Calculated properties

formula & space group & case & method & remark & result \\
\hline
WMoSSe3 & P21/m & sheet, 2 layers & HSE06@PBE & - & IP 5.0 eV \\
Al$_{6}$C$_{3}$N$_{2}$ & R-3m, rhombohedral & C-site F (6-fold site), 1 in 12 & r2SCAN+D4 & - & substitution energy -0.2 eV \\
Mg$_{3}$CdZn$_{2}$Se$_{6}$ & Cm, monoclinic & neutral vacancy on the Se sublattice (site 6 of 6), 36-atom cell, from the pure elements & HSE06 & doubtful: it includes the strain energy of another functional's geometry & formation energy E$_{f}$ 4.1 eV \\
Cd$_{2}$Zn$_{2}$S$_{3}$Se & Fmm2, orthorhombic & S-site Te (site 2 of 2), 1 in 12 & HSE06 & - & computed largest gap near E$_{F}$ 1.920 eV; computed HOMO-LUMO gap 1.920 eV \\
TiSnS2Se2 & P3m1 & Sb substituting for Se (site 3 of 4), 1 in 16 & r2SCAN & doubtful: it includes the strain energy of another functional's geometry & substitution energy 1.6 eV \\
TaFeRhZn & F-43m & Sn substituting for Ta, 1 in 8 & PET-MAD-S 1.6 (machine-learned potential) & - & substitution energy 1.2 eV \\
WAl$_{12}$ & Im-3, cubic & W-site Ge, 1 in 4 & r2SCAN & - & length of lattice vector a 7.551 Å; doped-site bond distance d$_{avg}$, averaged over the 12 nearest neighbours 2.828 Å; relative change in volume per atom 0.485 % \\
Hf3Zr2C2N3 & I4mm & (110) surface, 9.1 Å film & SOGGA & - & computed electronic band gap 0.0 eV \\
BaMg$_{2}$AgZn (100) surface & I4mm, tetragonal & 6.8 Å film & optB86b-vdW & - & work function Φ 3.3 eV \\
Co$_{4}$Ga$_{3}$Sn & R-3m, rhombohedral & Sn-site Si, 1 in 4 & r2SCAN+rVV10 & - & D(E) averaged from about 0.4 eV below to about 0.4 eV above E$_{F}$ 0.352 states/eV per atom; spin polarization near the Fermi level 19.84 %; maximum site-projected spin moment 0.918 μ_B \\
CoIn$_{4}$ & Pm-3m, cubic & - & PBEsol+DMFT & - & computed electronic band gap 0.0 eV \\
Zr$_{3}$GeO$_{8}$ & I-42m, tetragonal & Ge-site W, 1 in 4 & r2SCAN & - & substitution energy 1.1 eV \\
In$_{2}$Ga$_{4}$Te$_{5}$Se & Cm, monoclinic & isolated sheet, 1 layer & LDA & doubtful & IP 5.2 eV \\
M-type gadolinium orthotantalate & C2/c, monoclinic & O-site F (4-fold site), 1 in 16 & r2SCAN & - & total spin magnetic moment of the cell 27 μ_B; maximum site-projected spin moment 6.724 μ_B \\
ZrVSb & - & (100) thin film, about 8 Å thick (on the ordered crystal's own axes), with As for the outermost Sb & PBEsol & - & D(E) averaged from about 0.2 eV below to about 0.2 eV above E$_{F}$ 0.728 states/eV per atom; spin polarization near the Fermi level 9.89 %; maximum site-projected spin moment 0.427 μ_B \\
Ba$_{2}$LaTaO$_{6}$ & R-3, rhombohedral & Ta-site Y, 1 in 4 & HSE06 & - & computed largest gap near E$_{F}$ 3.893 eV; total spin magnetic moment of the cell 2 μ_B; maximum site-projected spin moment 0.285 μ_B \\